Simulation summary

| formula | space group | case | method | remark | result |
|---|---|---|---|---|---|
| CsCl-type CsAu | Pm-3m, no. 221 | - | HSE | - | calculated E_g^dir 1.875 eV |
| Be2Zn2STe3 | Pm, no. 6 | - | r²SCAN | - | mean bond length between the Be site and its 4 nearest neighbours 2.421 Å |
| Mo2CSi | P6_3/mmc, no. 194 | - | HSE12 | - | cell volume per atom 12.5 Å^3/atom |
| RuRh2Pt | I-4m2 | - | r²SCAN | without LO-TO splitting | highest-frequency Γ mode without LO–TO splitting 215 1/cm |
| WZrTi2N4 | Pmm2, no. 25 | - | SCAN | doubtful: it includes the strain energy of another functional's geometry | enthalpy of formation -1.41 eV atom⁻¹ |
| SrCa3Hg8 | Cm, no. 8 | - | HSE | doubtful | calculated E_gap 0.00 eV |
| KNaTeBrCl5 | P1, no. 1 | - | GGA-PBEsol | - | speed of sound (shear waves, polycrystal) 1.234 km s⁻¹; Debye characteristic temperature from elastic data 130.1 K |
| Sc3As2S | Immm | at 5 GPa | PET-MAD-S 1.6 (machine-learned potential) | - | lowest ω_opt(Γ) (< 0 if imaginary) 103.9 1/cm |
| MnIr3 | P4/mmm, no. 123 | (110) in-plane biaxial strain of +2.25%, no out-of-plane cell relaxation | PBEsol+DMFT | not the ground state | max. long-lived d moment (PM state) 2.094 Bohr magnetons; maximum equal-time d-shell moment 2.813 Bohr magnetons |
| Sc5Co4Cu | P4/mmm | - | r²SCAN | - | cell volume per atom 15.3 Å^3/atom |
| Sr4ZnIn | P4/mmm, no. 123 | uniaxial strain ε = +1.2% along [001] | r2SCAN+SOC | - | cell volume per atom 39.3 Å^3/atom |
| Rb3PTe4 | I-43m, no. 217 | - | GGA-PBEsol | - | cell volume per atom 40.1 Å^3/atom |
| WMo3N4 | Pmm2, no. 25 | - | mBEEF | - | N(E) within ~0.2 eV of E_F 0.529 states/eV per atom |
| ZrPtSSe3 | Pm, no. 6 | - | rVV10 | - | cell volume per atom 23.1 Å^3/atom |
| ScAlO3 | R-3, no. 148 | - | r²SCAN | - | enthalpy of formation -3.56 eV atom⁻¹ |
| MgHgZnSe3 | P3m1, no. 156 | -1% isotropic strain within the (11-20) plane | PET-MAD-S 1.6 (machine-learned potential) | without LO-TO splitting | highest-frequency Γ mode without LO–TO splitting 305 1/cm |
| BN | Fmm2, no. 42 | [001]–[010] shear strain: +5.4% | vdW-DF3-opt2 | - | lowest ω_opt(Γ) (< 0 if imaginary) 740.6 1/cm |
| L12 Ni3Al | - | - | MACE-MPA-0 (machine-learned potential) | - | lowest ω_opt(Γ) (< 0 if imaginary) 180.8 1/cm |
| CaC2N2Se2 | C2/c, no. 15 | - | GGA-PBEsol | without LO-TO splitting | highest-frequency Γ mode without LO–TO splitting 2021 1/cm |
| Ir7In | Fm-3m, no. 225 | - | PET-MAD-S 1.6 (machine-learned potential) | - | lowest ω_opt(Γ) (< 0 if imaginary) 79.38 1/cm |
| Ga2AlBN4 | P3m1, no. 156 | - | HSE | - | elastic tensor component C13 120.0 GPa; elastic tensor component C33 508.7 GPa; elastic tensor component C44 104.8 GPa; Poisson's ratio (Hill) 0.352; empirically predicted hardness H_V 11.20 GPa; longitudinal acoustic velocity (polycrystalline average) 8.090 km s⁻¹ |
| Ti3Sn2S5Se5 | P3m1, no. 156 | at 2 GPa | HSE06+D3(BJ) | - | cell volume per atom 20.0 Å^3/atom |
| SrMoF6 | P312, no. 149 | (11-20) in-plane biaxial strain of +1.6%, no out-of-plane cell relaxation | GGA-PBEsol | - | maximum site-projected spin moment 1.237 Bohr magnetons; strain energy per atom 2.098 meV per atom; average in-plane stress (tensile positive) 1.218 GPa |
| In2SbN | P-4m2, no. 115 | - | HISS | - | calculated E_gap 0.00 eV |